monoclinic LiH<sub>2</sub>PO<sub>2</sub> (space group C2/m), p-type conduction | r2SCAN+SOC (remark: The holes are so heavy that they may hop rather than move in bands, which the calculation assumes) | Seebeck coefficient at 900 K and a carrier concentration of 1e+18 cm⁻³: 830 μV K⁻¹ | Seebeck coefficient at 900 K and a carrier concentration of 1e+19 cm⁻³: 631 μV K⁻¹ | Seebeck coefficient at 900 K and a carrier concentration of 1e+20 cm⁻³: 433 μV K⁻¹ | Seebeck coefficient at 900 K and a carrier concentration of 1e+21 cm⁻³: 235 μV K⁻¹
monoclinic CaZn(AsO<sub>4</sub>)F (space group C2/c), n-type conduction | r2SCAN+SOC | Seebeck coefficient at 900 K and a carrier concentration of 1e+18 cm⁻³: -528 μV K⁻¹ | Seebeck coefficient at 900 K and a carrier concentration of 1e+19 cm⁻³: -331 μV K⁻¹ | Seebeck coefficient at 900 K and a carrier concentration of 1e+20 cm⁻³: -151 μV K⁻¹
FeOCl-type ZrNI, p-type conduction | r2SCAN+SOC | Seebeck coefficient at 900 K and a carrier concentration of 1e+18 cm⁻³: 665 μV K⁻¹ | Seebeck coefficient at 900 K and a carrier concentration of 1e+19 cm⁻³: 469 μV K⁻¹ | Seebeck coefficient at 900 K and a carrier concentration of 1e+20 cm⁻³: 289 μV K⁻¹ | Seebeck coefficient at 900 K and a carrier concentration of 1e+21 cm⁻³: 163 μV K⁻¹
α-Al<sub>2</sub>O<sub>3</sub>, n-type conduction | HSE06+SOC | Seebeck coefficient at 900 K and a carrier concentration of 1e+18 cm⁻³: -514 μV K⁻¹ | Seebeck coefficient at 900 K and a carrier concentration of 1e+19 cm⁻³: -318 μV K⁻¹ | Seebeck coefficient at 900 K and a carrier concentration of 1e+20 cm⁻³: -140 μV K⁻¹
orthorhombic Ag<sub>3</sub>PO<sub>4</sub> (space group Pmn2<sub>1</sub>), n-type conduction | r2SCAN+SOC (remark: The undoped crystal's own electrons and holes change the coefficient by 10 μV/K or more up to 10¹⁸ per cm³ at 600 K and up to 10¹⁹ at 900 K, and the second set's often at heavier doping and lower temperature too. Those values hang on the gap, and on giving electrons and holes the same relaxation time. r2SCAN usually makes a gap too narrow. HSE06 gives these bands a gap of 1.85 eV) | Seebeck coefficient at 900 K and a carrier concentration of 1e+18 cm⁻³: -329 μV K⁻¹ | Seebeck coefficient at 900 K and a carrier concentration of 1e+19 cm⁻³: -306 μV K⁻¹ | Seebeck coefficient at 900 K and a carrier concentration of 1e+20 cm⁻³: -150 μV K⁻¹
Sc3O3(PO4) (space group R3m), electrons | HSE06+SOC | Seebeck coefficient at 900 K and a carrier concentration of 1e+18 cm⁻³: -814 μV K⁻¹ | Seebeck coefficient at 900 K and a carrier concentration of 1e+19 cm⁻³: -615 μV K⁻¹ | Seebeck coefficient at 900 K and a carrier concentration of 1e+20 cm⁻³: -416 μV K⁻¹ | Seebeck coefficient at 900 K and a carrier concentration of 1e+21 cm⁻³: -214 μV K⁻¹
monoclinic Be<sub>2</sub>Ge<sub>2</sub>AsP<sub>3</sub> (space group C2), n-type conduction | r2SCAN+SOC (remark: The undoped crystal's own electrons and holes change the coefficient by 10 μV/K or more up to 10¹⁸ per cm³ at 900 K, and the second set's often at heavier doping and lower temperature too. Those values hang on the gap, and on giving electrons and holes the same relaxation time. r2SCAN usually makes a gap too narrow. HSE06 gives these bands a gap of 1.44 eV) | Seebeck coefficient at 900 K and a carrier concentration of 1e+18 cm⁻³: -577 μV K⁻¹ | Seebeck coefficient at 900 K and a carrier concentration of 1e+19 cm⁻³: -413 μV K⁻¹ | Seebeck coefficient at 900 K and a carrier concentration of 1e+20 cm⁻³: -230 μV K⁻¹ | Seebeck coefficient at 900 K and a carrier concentration of 1e+21 cm⁻³: -108 μV K⁻¹
monoclinic RbSH (space group P2<sub>1</sub>/m), n-type conduction | r2SCAN+SOC | Seebeck coefficient at 900 K and a carrier concentration of 1e+18 cm⁻³: -532 μV K⁻¹ | Seebeck coefficient at 900 K and a carrier concentration of 1e+19 cm⁻³: -337 μV K⁻¹ | Seebeck coefficient at 900 K and a carrier concentration of 1e+20 cm⁻³: -164 μV K⁻¹
triclinic La<sub>4</sub>As<sub>2</sub>O<sub>4</sub>S<sub>5</sub> (space group P1), p-type conduction | r2SCAN+SOC | Seebeck coefficient at 900 K and a carrier concentration of 1e+18 cm⁻³: 732 μV K⁻¹ | Seebeck coefficient at 900 K and a carrier concentration of 1e+19 cm⁻³: 533 μV K⁻¹ | Seebeck coefficient at 900 K and a carrier concentration of 1e+20 cm⁻³: 334 μV K⁻¹ | Seebeck coefficient at 900 K and a carrier concentration of 1e+21 cm⁻³: 128 μV K⁻¹
layered perovskite Rb<sub>2</sub>MgF<sub>4</sub>, p-type conduction | HSE06+SOC (remark: The holes are so heavy that they may hop rather than move in bands, which the calculation assumes) | Seebeck coefficient at 900 K and a carrier concentration of 1e+18 cm⁻³: 963 μV K⁻¹ | Seebeck coefficient at 900 K and a carrier concentration of 1e+19 cm⁻³: 765 μV K⁻¹ | Seebeck coefficient at 900 K and a carrier concentration of 1e+20 cm⁻³: 566 μV K⁻¹ | Seebeck coefficient at 900 K and a carrier concentration of 1e+21 cm⁻³: 369 μV K⁻¹
Ba2AgSi3 (space group Fddd), electrons | r2SCAN+SOC (remark: The undoped crystal's own electrons and holes change the coefficient by 10 μV/K or more up to 10¹⁹ per cm³ at 300 K, up to 10²⁰ at 600 K and up to 10²⁰ at 900 K, and the second set's often at heavier doping and lower temperature too. Those values hang on the gap, and on giving electrons and holes the same relaxation time. r2SCAN usually makes a gap too narrow. HSE06 gives these bands a gap of 0.17 eV) | Seebeck coefficient at 900 K and a carrier concentration of 1e+18 cm⁻³: -70 μV K⁻¹ | Seebeck coefficient at 900 K and a carrier concentration of 1e+19 cm⁻³: -74 μV K⁻¹ | Seebeck coefficient at 900 K and a carrier concentration of 1e+20 cm⁻³: -105 μV K⁻¹ | Seebeck coefficient at 900 K and a carrier concentration of 1e+21 cm⁻³: -131 μV K⁻¹
gamma-PdCl2 (space group P21/c), holes | HSE06+SOC | Seebeck coefficient at 900 K and a carrier concentration of 1e+18 cm⁻³: 743 μV K⁻¹ | Seebeck coefficient at 900 K and a carrier concentration of 1e+19 cm⁻³: 545 μV K⁻¹ | Seebeck coefficient at 900 K and a carrier concentration of 1e+20 cm⁻³: 351 μV K⁻¹ | Seebeck coefficient at 900 K and a carrier concentration of 1e+21 cm⁻³: 181 μV K⁻¹
rhombohedral Ba<sub>4</sub>ZrO<sub>6</sub> (space group R-3c), p-type conduction | HSE06+SOC | Seebeck coefficient at 900 K and a carrier concentration of 1e+18 cm⁻³: 754 μV K⁻¹ | Seebeck coefficient at 900 K and a carrier concentration of 1e+19 cm⁻³: 556 μV K⁻¹ | Seebeck coefficient at 900 K and a carrier concentration of 1e+20 cm⁻³: 360 μV K⁻¹ | Seebeck coefficient at 900 K and a carrier concentration of 1e+21 cm⁻³: 180 μV K⁻¹
orthorhombic BaSrZnAs<sub>2</sub> (space group Cmc2<sub>1</sub>), n-type conduction | HSE06+SOC | Seebeck coefficient at 900 K and a carrier concentration of 1e+18 cm⁻³: -548 μV K⁻¹ | Seebeck coefficient at 900 K and a carrier concentration of 1e+19 cm⁻³: -354 μV K⁻¹ | Seebeck coefficient at 900 K and a carrier concentration of 1e+20 cm⁻³: -171 μV K⁻¹
monoclinic YBiSe<sub>3</sub> (space group P2<sub>1</sub>/m), n-type conduction | HSE06+SOC | Seebeck coefficient at 900 K and a carrier concentration of 1e+18 cm⁻³: -563 μV K⁻¹ | Seebeck coefficient at 900 K and a carrier concentration of 1e+19 cm⁻³: -386 μV K⁻¹ | Seebeck coefficient at 900 K and a carrier concentration of 1e+20 cm⁻³: -201 μV K⁻¹ | Seebeck coefficient at 900 K and a carrier concentration of 1e+21 cm⁻³: -54 μV K⁻¹
orthorhombic ZnInGaO<sub>4</sub> (space group Cmcm), n-type conduction | HSE06+SOC | Seebeck coefficient at 900 K and a carrier concentration of 1e+18 cm⁻³: -456 μV K⁻¹ | Seebeck coefficient at 900 K and a carrier concentration of 1e+19 cm⁻³: -262 μV K⁻¹ | Seebeck coefficient at 900 K and a carrier concentration of 1e+20 cm⁻³: -100 μV K⁻¹
trigonal W<sub>3</sub>MoTe<sub>6</sub>Se<sub>2</sub> (space group P3m1), n-type conduction | HSE06+SOC | Seebeck coefficient at 900 K and a carrier concentration of 1e+18 cm⁻³: -83 μV K⁻¹ | Seebeck coefficient at 900 K and a carrier concentration of 1e+19 cm⁻³: -164 μV K⁻¹ | Seebeck coefficient at 900 K and a carrier concentration of 1e+20 cm⁻³: -133 μV K⁻¹
orthorhombic ordered BaSe<sub>0.2</sub>S<sub>0.8</sub> (space group Immm), n-type conduction | HSE06+SOC | Seebeck coefficient at 900 K and a carrier concentration of 1e+18 cm⁻³: -642 μV K⁻¹ | Seebeck coefficient at 900 K and a carrier concentration of 1e+19 cm⁻³: -444 μV K⁻¹ | Seebeck coefficient at 900 K and a carrier concentration of 1e+20 cm⁻³: -251 μV K⁻¹ | Seebeck coefficient at 900 K and a carrier concentration of 1e+21 cm⁻³: -92 μV K⁻¹
triclinic AlVO<sub>4</sub> (space group P-1), n-type conduction | HSE06+SOC (remark: The electrons are so heavy that they may hop rather than move in bands, which the calculation assumes) | Seebeck coefficient at 900 K and a carrier concentration of 1e+18 cm⁻³: -878 μV K⁻¹ | Seebeck coefficient at 900 K and a carrier concentration of 1e+19 cm⁻³: -679 μV K⁻¹ | Seebeck coefficient at 900 K and a carrier concentration of 1e+20 cm⁻³: -481 μV K⁻¹ | Seebeck coefficient at 900 K and a carrier concentration of 1e+21 cm⁻³: -282 μV K⁻¹
tetragonal K<sub>3</sub>ZnH<sub>5</sub> (space group I4/mcm), n-type conduction | HSE06+SOC | Seebeck coefficient at 900 K and a carrier concentration of 1e+18 cm⁻³: -704 μV K⁻¹ | Seebeck coefficient at 900 K and a carrier concentration of 1e+19 cm⁻³: -506 μV K⁻¹ | Seebeck coefficient at 900 K and a carrier concentration of 1e+20 cm⁻³: -309 μV K⁻¹ | Seebeck coefficient at 900 K and a carrier concentration of 1e+21 cm⁻³: -131 μV K⁻¹
tetragonal CuMg<sub>14</sub>AlO<sub>16</sub> (space group P4/mmm), n-type conduction | HSE06+SOC | Seebeck coefficient at 900 K and a carrier concentration of 1e+18 cm⁻³: -502 μV K⁻¹ | Seebeck coefficient at 900 K and a carrier concentration of 1e+19 cm⁻³: -307 μV K⁻¹ | Seebeck coefficient at 900 K and a carrier concentration of 1e+20 cm⁻³: -131 μV K⁻¹
CaZrGeO5 (space group P-1), electrons | r2SCAN+SOC | Seebeck coefficient at 900 K and a carrier concentration of 1e+18 cm⁻³: -570 μV K⁻¹ | Seebeck coefficient at 900 K and a carrier concentration of 1e+19 cm⁻³: -373 μV K⁻¹ | Seebeck coefficient at 900 K and a carrier concentration of 1e+20 cm⁻³: -187 μV K⁻¹ | Seebeck coefficient at 900 K and a carrier concentration of 1e+21 cm⁻³: -61 μV K⁻¹
tetragonal MgHgZn<sub>2</sub>S<sub>4</sub> (space group I-42m), n-type conduction | HSE06+SOC | Seebeck coefficient at 900 K and a carrier concentration of 1e+18 cm⁻³: -442 μV K⁻¹ | Seebeck coefficient at 900 K and a carrier concentration of 1e+19 cm⁻³: -250 μV K⁻¹ | Seebeck coefficient at 900 K and a carrier concentration of 1e+20 cm⁻³: -94 μV K⁻¹
tetragonal Al<sub>4</sub>C<sub>2</sub>SeS (space group I-4), n-type conduction | HSE06+SOC | Seebeck coefficient at 900 K and a carrier concentration of 1e+18 cm⁻³: -516 μV K⁻¹ | Seebeck coefficient at 900 K and a carrier concentration of 1e+19 cm⁻³: -322 μV K⁻¹ | Seebeck coefficient at 900 K and a carrier concentration of 1e+20 cm⁻³: -157 μV K⁻¹
NaZnF3 (space group Pnma), holes | HSE06+SOC | Seebeck coefficient at 900 K and a carrier concentration of 1e+18 cm⁻³: 834 μV K⁻¹ | Seebeck coefficient at 900 K and a carrier concentration of 1e+19 cm⁻³: 636 μV K⁻¹ | Seebeck coefficient at 900 K and a carrier concentration of 1e+20 cm⁻³: 437 μV K⁻¹ | Seebeck coefficient at 900 K and a carrier concentration of 1e+21 cm⁻³: 239 μV K⁻¹
monoclinic LaY<sub>3</sub>Sc<sub>4</sub>O<sub>12</sub> (space group Pm), n-type conduction | HSE06+SOC | Seebeck coefficient at 900 K and a carrier concentration of 1e+18 cm⁻³: -786 μV K⁻¹ | Seebeck coefficient at 900 K and a carrier concentration of 1e+19 cm⁻³: -587 μV K⁻¹ | Seebeck coefficient at 900 K and a carrier concentration of 1e+20 cm⁻³: -390 μV K⁻¹ | Seebeck coefficient at 900 K and a carrier concentration of 1e+21 cm⁻³: -201 μV K⁻¹
hexagonal SrNiO<sub>3</sub> (space group P6<sub>3</sub>mc), n-type conduction | r2SCAN+U+SOC | Seebeck coefficient at 900 K and a carrier concentration of 1e+18 cm⁻³: -844 μV K⁻¹ | Seebeck coefficient at 900 K and a carrier concentration of 1e+19 cm⁻³: -646 μV K⁻¹ | Seebeck coefficient at 900 K and a carrier concentration of 1e+20 cm⁻³: -448 μV K⁻¹ | Seebeck coefficient at 900 K and a carrier concentration of 1e+21 cm⁻³: -251 μV K⁻¹
monoclinic Mg<sub>2</sub>HfTiN<sub>4</sub> (space group P2/m), p-type conduction | r2SCAN+SOC (remark: The undoped crystal's own electrons and holes change the coefficient by 10 μV/K or more up to 10¹⁸ per cm³ at 900 K, and the second set's often at heavier doping and lower temperature too. Those values hang on the gap, and on giving electrons and holes the same relaxation time. r2SCAN usually makes a gap too narrow. HSE06 gives these bands a gap of 1.54 eV) | Seebeck coefficient at 900 K and a carrier concentration of 1e+18 cm⁻³: 376 μV K⁻¹ | Seebeck coefficient at 900 K and a carrier concentration of 1e+19 cm⁻³: 508 μV K⁻¹ | Seebeck coefficient at 900 K and a carrier concentration of 1e+20 cm⁻³: 323 μV K⁻¹ | Seebeck coefficient at 900 K and a carrier concentration of 1e+21 cm⁻³: 160 μV K⁻¹
orthorhombic CaYCuSe<sub>2</sub>S (space group Cmcm), p-type conduction | HSE06+SOC | Seebeck coefficient at 900 K and a carrier concentration of 1e+18 cm⁻³: 655 μV K⁻¹ | Seebeck coefficient at 900 K and a carrier concentration of 1e+19 cm⁻³: 458 μV K⁻¹ | Seebeck coefficient at 900 K and a carrier concentration of 1e+20 cm⁻³: 272 μV K⁻¹ | Seebeck coefficient at 900 K and a carrier concentration of 1e+21 cm⁻³: 130 μV K⁻¹
orthorhombic CaYCuSe<sub>3</sub> (space group Cmcm), p-type conduction | r2SCAN+SOC | Seebeck coefficient at 900 K and a carrier concentration of 1e+18 cm⁻³: 681 μV K⁻¹ | Seebeck coefficient at 900 K and a carrier concentration of 1e+19 cm⁻³: 489 μV K⁻¹ | Seebeck coefficient at 900 K and a carrier concentration of 1e+20 cm⁻³: 297 μV K⁻¹ | Seebeck coefficient at 900 K and a carrier concentration of 1e+21 cm⁻³: 130 μV K⁻¹
orthorhombic SrLaAuS<sub>3</sub> (space group Cmcm), p-type conduction | HSE06+SOC | Seebeck coefficient at 900 K and a carrier concentration of 1e+18 cm⁻³: 748 μV K⁻¹ | Seebeck coefficient at 900 K and a carrier concentration of 1e+19 cm⁻³: 550 μV K⁻¹ | Seebeck coefficient at 900 K and a carrier concentration of 1e+20 cm⁻³: 354 μV K⁻¹ | Seebeck coefficient at 900 K and a carrier concentration of 1e+21 cm⁻³: 176 μV K⁻¹
orthorhombic Ca<sub>3</sub>LaP<sub>2</sub>N (space group Immm), p-type conduction | r2SCAN+SOC (remark: The undoped crystal's own electrons and holes change the coefficient by 10 μV/K or more up to 10¹⁸ per cm³ at 900 K, and the second set's often at heavier doping and lower temperature too. Those values hang on the gap, and on giving electrons and holes the same relaxation time. r2SCAN usually makes a gap too narrow. HSE06 gives these bands a gap of 1.41 eV) | Seebeck coefficient at 900 K and a carrier concentration of 1e+18 cm⁻³: 506 μV K⁻¹ | Seebeck coefficient at 900 K and a carrier concentration of 1e+19 cm⁻³: 490 μV K⁻¹ | Seebeck coefficient at 900 K and a carrier concentration of 1e+20 cm⁻³: 295 μV K⁻¹ | Seebeck coefficient at 900 K and a carrier concentration of 1e+21 cm⁻³: 108 μV K⁻¹